## substitutional Ge on the S site in freestanding 2H-MoS2 monolayer
HSE06 results
remark: such sites, shapes and spins missed their lab check
total magnetic moment (spin only) in charge state +1: 1 μB
nearest-neighbor Ge–Mo distance in charge state +1: 2.81 Å
q_Bader(Ge), charge state +1: 0.47 e
total magnetic moment (spin only) in charge state 0: 2 μB
nearest-neighbor Ge–Mo distance in charge state 0: 2.79 Å
q_Bader(Ge), charge state 0: 0.28 e

## an N vacancy near the interface of Si2N2O on Si(001), 0.4 Å into the Si from interface 2, at a site bonded to 3 Si
HSE06 results
remark: one site in one model; the carrier is trapped on other atoms nearby
net magnetic moment (spin only) in charge state +2: 1 μB
shortest Si-Si distance across the vacancy in charge state +2: 2.42 Å
largest local magnetic moment by Hirshfeld analysis, on Si, charge state +2: 0.47 μB

## interstitial hydrogen near the interface between amorphous HfO2 and the underlying amorphous SiO2, within amorphous SiO2, 0.8 Å off interface 1, attached to 1 O in charge state q = +1, to 1 Hf in charge state q = -1
HSE06 results
remark: one site in one model; the H stays a proton, with its electrons on the stack's own atoms
net magnetic moment (spin only) in charge state 0: 1 μB
closest-neighbor bond length of the H atom, to O, charge state 0: 0.975 Å
intrinsic atomic orbital charge, H atom, q = 0: 0.40 e
largest local magnetic moment by Hirshfeld analysis, on Hf, charge state 0: 0.38 μB

## oxygen vacancy near the a-Hf0.5Zr0.5O2/a-SiO2 interface, site in the amorphous Hf0.5Zr0.5O2 film, 2.7 Å off interface 1, bonds to 2 hafnium and 1 zirconium
HSE06 results
remark: one site in one model
net magnetic moment (spin only) in charge state 0: 0.00 μB
shortest Hf-Hf distance across the vacancy in charge state 0: 3.41 Å

## O-deficient site (V_O) with added H close to the a-Al2O3/a-InGaZnO4 interface, z = 5.1 Å into amorphous Al2O3, with z = 0 at interface 1
HSE06 results
remark: one site in one model
net magnetic moment (spin only) in charge state +1: 0.00 μB
closest-neighbor bond length of the H atom, to Al, charge state +1: 1.672 Å
intrinsic atomic orbital charge, H atom, q = +1: -0.25 e

## Zn on B's site in free-standing monolayer h-BN
HSE06 results
remark: such sites, shapes and spins missed their lab check
total magnetic moment (spin only) in charge state -1: 0.0 μB
nearest-neighbor Zn–N distance in charge state -1: 1.84 Å
q_Bader(Zn), charge state -1: 1.13 e

## V_O + Se near the interface of a-SiO2 on a-InGaZnO4 (model 2), z = 0.5 Å into amorphous InGaZnO4, with z = 0 at interface 1
HSE06 results
remark: one site in one model
net magnetic moment (spin only) in charge state 0: 0.00 μB
closest-neighbor bond length of the Se atom, to Si, charge state 0: 2.325 Å
intrinsic atomic orbital charge, Se atom, q = 0: -0.67 e

## oxygen vacancy near the a-Al2O3/a-SiO2 interface, distance to interface 1 = 2.6 Å, in a-Al2O3, Al coordination number 3
HSE06 results
remark: one site in one model
net magnetic moment (spin only) in charge state +2: 0.00 μB
shortest Al-Al distance across the vacancy in charge state +2: 3.19 Å

## substitutional Br on the Se site in freestanding 2H-MoSe2 monolayer
HSE06 results
remark: such sites, shapes and spins missed their lab check
total magnetic moment (spin only) in charge state +1: 0.0 μB
nearest-neighbor Br–Mo distance in charge state +1: 2.57 Å
q_Bader(Br), charge state +1: -0.41 e
total magnetic moment (spin only) in charge state 0: 1 μB
nearest-neighbor Br–Mo distance in charge state 0: 2.59 Å
q_Bader(Br), charge state 0: -0.45 e

## C on Si's site near the interface of nitrided SiO2 on 4H-SiC(11-20), 0.9 Å into the 4H-SiC from interface 2, at a site bonded to 1 C + 2 N + 1 O
HSE06 results
remark: one site in one model
net magnetic moment (spin only) in charge state 0: 0.00 μB
closest-neighbor bond length of the C atom, to O, charge state 0: 1.412 Å
intrinsic atomic orbital charge, C atom, q = 0: 0.46 e

## substitutional C on the Sn site in freestanding 1T-SnS2 monolayer
HSE06 results
remark: such sites, shapes and spins missed their lab check
total magnetic moment (spin only) in charge state +2: 0.0 μB
nearest-neighbor C–S distance in charge state +2: 1.83 Å
q_Bader(C), charge state +2: -0.29 e
total magnetic moment (spin only) in charge state +1: 1 μB
nearest-neighbor C–S distance in charge state +1: 1.83 Å
q_Bader(C), charge state +1: -0.28 e

## Ga dangling bond (backed by two As and one O) with Si in place of the Ga near the interface of Al2O3 on cation-terminated In0.5Ga0.5As(001), 0.4 Å into the In0.5Ga0.5As from interface 1, its upper cation-terminated (001) face against Al2O3
HSE06 results
remark: one site in one model
net magnetic moment (spin only) in charge state -2: 0.00 μB
closest-neighbor bond length of the Si atom, to O, charge state -2: 1.709 Å
intrinsic atomic orbital charge, Si atom, q = -2: 0.53 e

## interstitial hydrogen near the interface between amorphous Al2O3 and the underlying amorphous In3GaZn2O8, depth of 0.5 Å in amorphous In3GaZn2O8 from interface 1, 1 O neighbor(s) in charge state +1, 1 Ga and 1 Zn neighbor(s) in charge state -1
HSE06 results
remark: one site in one model
net magnetic moment (spin only) in charge state 0: 1 μB
intrinsic atomic orbital charge, H atom, q = 0: 0.06 e
largest local magnetic moment by Hirshfeld analysis, on H, charge state 0: 0.63 μB

## O vacancy near the interface of the (001) face of monoclinic ZrO2 on amorphous SiO2, site in the amorphous SiO2 film, 0.6 Å off interface 1, bonds to 1 silicon and 1 zirconium
HSE06 results
remark: one site in one model
net magnetic moment (spin only) in charge state +2: 0.00 μB
shortest Si-Zr internuclear distance across the vacancy with the defect in charge state +2: 4.34 Å

## interstitial O near the interface of amorphous Al2O3 on amorphous InGa3Zn2O8, 0.9 Å into the amorphous InGa3Zn2O8 from interface 2, bonded to 1 Al + 1 In + 1 O at charge +2, bonded to 1 Ga + 1 In + 1 Zn at charge -2
HSE06 results
remark: one site in one model
net magnetic moment (spin only) in charge state +1: 1 μB
d_min of the O atom (bond to O, q = +1): 1.5 Å
intrinsic atomic orbital charge, O atom, q = +1: -0.47 e
largest local magnetic moment by Hirshfeld analysis, on O, charge state +1: 0.50 μB

## an O vacancy with added 2 F near the interface of amorphous HfO2 on amorphous In2O3, 0.6 Å into the amorphous In2O3 from interface 1
HSE06 results
remark: one site in one model
net magnetic moment (spin only) in charge state +2: 0.00 μB

## O-deficient site (V_O) with added S close to the a-HfO2/a-InGa3Zn2O8 interface, z = 0.7 Å into amorphous InGa3Zn2O8, with z = 0 at interface 1
HSE06 results
remark: one site in one model; its depth differs with its charge
net magnetic moment (spin only) in charge state +3: 1 μB
closest-neighbor bond length of the S atom, to O, charge state +3: 1.548 Å
intrinsic atomic orbital charge, S atom, q = +3: 0.41 e
largest local magnetic moment by Hirshfeld analysis, on S, charge state +3: 0.61 μB

## In_Al point defect close to the interface of amorphous Al2O3 on amorphous InGaZn4O7, distance to interface 1 = 0.9 Å, in a-Al2O3, O coordination number 4
HSE06 results
remark: one site in one model
net magnetic moment (spin only) in charge state 0: 0.00 μB
closest-neighbor bond length of the In atom, to O, charge state 0: 2.007 Å
intrinsic atomic orbital charge, In atom, q = 0: 1.27 e

## Mg_i in Si-rich a-SiN:H with 13 at.% H, charge q = 0, average of all cells
r²SCAN results
remark: the glass is a bond-switching model
total magnetic moment at the transition state of migration: 0 μB
shortest interatomic distance to Mg at the migration transition state: 1.89 Å
network deformation energy of the glass in the activated state of the diffusion hop: 3.96 eV

## lone He atom on a substrate-free monolayer of hexagonal BN with one vacant B site, activated complex for permeation
HSE06-D3(BJ) on r2SCAN+rVV10 geometries results
total spin moment Ms: 1 μB
size of the largest atomic moment that opposes the main one (in its PAW sphere): 0.66 μB
size of the largest atomic moment (in its PAW sphere): 0.66 μB
calculated Γ–Γ electronic gap with 71 membrane atoms per supercell: 3.09 eV

## O vacancy with added H near the interface of SiO2 on Si(001) (model 2), located in Si, interface 1 at a distance of 0.8 Å
HSE06 results
remark: one site in one model; the passivant doesn't stay bonded at the defect
net magnetic moment (spin only) in charge state -1: 0.00 μB
closest-neighbor bond length of the H atom, to Si, charge state -1: 1.486 Å
intrinsic atomic orbital charge, H atom, q = -1: -0.09 e

## O-deficient site (V_O) with added S close to the a-HfO2/a-In3GaZn2O8 interface, z = 0.5 Å into amorphous In3GaZn2O8, with z = 0 at interface 1
HSE06 results
remark: one site in one model
net magnetic moment (spin only) in charge state +2: 0.00 μB
closest-neighbor bond length of the S atom, to O, charge state +2: 1.679 Å
intrinsic atomic orbital charge, S atom, q = +2: 0.00 e

## P on Sb's site in free-standing monolayer antimonene (buckled honeycomb)
HSE06 results
remark: such sites, shapes and spins missed their lab check
total magnetic moment (spin only) in charge state 0: 0.0 μB
nearest-neighbor P–Sb distance in charge state 0: 2.58 Å
q_Bader(P), charge state 0: -0.60 e

## substitutional In on the W site in freestanding 2H-WS2 monolayer
HSE06 results
remark: such sites, shapes and spins missed their lab check
total magnetic moment (spin only) in charge state -2: 1 μB
nearest-neighbor In–S distance in charge state -2: 2.52 Å
q_Bader(In), charge state -2: 1.43 e